Computed values

Crystal	Symmetry	Method	Result
SrTiAsO	P63mc	HSE06 hybrid DFT	maximum magnitude of the atomic-sphere moment μ(Ti) 0.57 μB
CaMn₈O₁₆	#7	HSE06 hybrid DFT	maximum magnitude of the atomic-sphere moment μ(Mn) 3.27 μB